r2SCAN+rVV10 predicts that orthorhombic CuSbSe (space group Pnma, #62) has a formation enthalpy of -0.15 eV atom⁻¹.
r2SCAN+D4 predicts that α-trizinc divanadate has a formation enthalpy of -2.19 eV atom⁻¹.
hybrid DFT (HSE06) predicts that tetragonal germanium disulphide (space group I-42d, #122) has a formation enthalpy of -0.38 eV atom⁻¹. In experiments on GeS2 (phase not stated), the formation enthalpy is -125.4 kJ/mol (298 K).
DFT (r2SCAN) gives full-Heusler SnMnRh2 a formation enthalpy of -0.59 eV atom⁻¹.
DFT (r2SCAN) gives Ho2HfPt9 (space group P4/mmm) a formation enthalpy of -1.15 eV atom⁻¹.
hybrid DFT (HSE06) gives monoclinic Mg10TiSnO20B4 (space group C2/m, #12) a formation enthalpy of -2.74 eV atom⁻¹.
DFT (r2SCAN) predicts that hexagonal Nb4CoSe8 (space group P6_3/mmc, #194) has a formation enthalpy of -0.96 eV atom⁻¹.
r2SCAN+rVV10 gives orthorhombic PdMg4Y (space group Cmcm, #63) a formation enthalpy of -0.32 eV atom⁻¹.
DFT (r2SCAN) gives monoclinic GaPd2Sb (space group P2_1/c, #14) a formation enthalpy of -0.51 eV atom⁻¹.
DFT (r2SCAN) predicts that trigonal Sn12Ag3Hf20Li (space group P-31m, #162) has a formation enthalpy of -0.36 eV atom⁻¹.
r2SCAN+U predicts that orthorhombic SnTiO4 (space group Cmmm, #65) has a formation enthalpy of -2.62 eV atom⁻¹.
r2SCAN+rVV10 predicts that triclinic silver pyrotungstate (space group P-1, #2) has a formation enthalpy of -1.76 eV atom⁻¹.
DFT (r2SCAN) predicts that tetragonal Pt5Co (space group P4/mmm, #123) has a formation enthalpy of -0.07 eV atom⁻¹.
B3LYP predicts that Ca3NiZr4(AsO4)8 (space group Fmm2) has a formation enthalpy of -2.21 eV atom⁻¹.
revTPSS gives ZrTi5N4 (space group C2/m) a formation enthalpy of -1.52 eV atom⁻¹.
DFT (r2SCAN) predicts that tetragonal Ga2RuNi (space group P4/mmm, #123) has a formation enthalpy of -0.40 eV atom⁻¹.
DFT (r2SCAN) predicts that DyMo6Se8 (space group R-3) has a formation enthalpy of -0.84 eV atom⁻¹.
r2SCAN+rVV10 predicts that trigonal MgGeTeO6 (space group P312, #149) has a formation enthalpy of -1.86 eV atom⁻¹.
r2SCANh predicts that triclinic Ca8Ge7AsO24 (space group P-1, #2) has a formation enthalpy of -2.40 eV atom⁻¹.
DFT (r2SCAN) predicts that cubic FeMn2Si (space group F-43m, #216) has a formation enthalpy of -0.22 eV atom⁻¹.
r2SCAN0 predicts that trigonal SnHf5Sr24O36 (space group P-3, #147) has a formation enthalpy of -3.14 eV atom⁻¹.
DFT (r2SCAN) predicts that monoclinic Na5H13C4P2O16 (space group C2/c, #15) has a formation enthalpy of -1.43 eV atom⁻¹.
r2SCAN+rVV10 gives orthorhombic Sn2RuMg (space group Cmcm, #63) a formation enthalpy of -0.21 eV atom⁻¹.
DFT (r2SCAN) gives tetragonal ordered In0.75Al0.25P (space group I-42m, #121) a formation enthalpy of -0.47 eV atom⁻¹.
r2SCAN+rVV10 predicts that Na2Pb2S3 (space group R-3m) has a formation enthalpy of -0.91 eV atom⁻¹.
r2SCAN+U predicts that monoclinic CaFe2P2O8 (space group P2_1/c, #14) has a formation enthalpy of -2.51 eV atom⁻¹.
r2SCAN+rVV10 gives triclinic Ag16Cd7Ge8WTe8Se24 (space group P1, #1) a formation enthalpy of -0.24 eV atom⁻¹.
r2SCAN+rVV10 predicts that orthorhombic CNSOF5 (space group Pnma, #62) has a formation enthalpy of -1.19 eV atom⁻¹.
DFT (r2SCAN) predicts that hcp osmium has a formation enthalpy of 0.00 eV atom⁻¹.
DFT (r2SCAN) predicts that Fe7Ti3O15 (space group Cc) has a formation enthalpy of -2.20 eV atom⁻¹.
r2SCAN+rVV10 gives tetragonal Bi2PtSr (space group P4/nmm, #129) a formation enthalpy of -0.62 eV atom⁻¹.
DFT (r2SCAN) predicts that hexagonal SnCuY (space group P6_3mc, #186) has a formation enthalpy of -0.67 eV atom⁻¹.